| compound | space group | case | method | remark | result |
|---|---|---|---|---|---|
| SH substituting for N in freestanding monolayer h-BN | - | - | r2SCAN+rVV10 | a lower bound, as the guest's own compounds aren't counted; not checked against measurements | formation energy when neutral (B-rich, with S from α-S and H from H2 gas) 0.66 eV; formation energy when neutral (N-rich, with S from α-S and H from H2 gas) 3.35 eV |
| bare TiN(100) | - | reaction APTES → C9H22NO3Si* + H* (by C-H scission, with the H going to the surface's N; APTES = (3-aminopropyl)triethoxysilane), 1.16 nm² cell, gas at 10 Pa | transition-state theory on optB88-vdW//r2SCAN+rVV10 | r2SCAN+rVV10 missed its lab check on sticking probabilities; crowded by its periodic images; with estimated vibrations | log10 of the first-order rate constant for reaction of the adsorbed species, in s⁻¹, at 250 °C 1.9 |
| amorphous InGaZnO4 (a-InGaZnO4) | - | In atom (bonded to 5 O; 2.41 Å from the defect) at an O vacancy holding two H (charge +2; as one H on metal and a hydroxyl; the missing O was bonded to 2 Ga and 1 Zn; nearest metals Ga at 2.0 Å, Zn at 2.1 Å, Ga at 2.5 Å, Ga at 3.1 Å and In at 3.4 Å) | r²SCAN | not checked against measurements; a learned potential made the glass; without the cell's charged background, about 0.2 eV higher per unit of positive charge; with the core hole its sign may differ | initial-state In 1s binding energy relative to the average for indium in the defect-free film 0.33 eV; initial-state ΔBE(In 1s) vs. the same atom without the defect 0.56 eV |
| monoclinic HfO2 | P21/c | Sn on Hf's site, neutral, 1e20 defects/cm³, axes a < b < c | r2SCAN + T-matrix and Boltzmann transport | this method missed its lab check; the host's anharmonic force constants fit less well than usual | lattice contribution to the thermal conductivity parallel to a at 300 K 12.5 W/(m K); lattice contribution to the thermal conductivity along [010] at 300 K 13.8 W/(m K); κ_ph (⊥ ab, T = 300 K) 10.7 W/(m K) |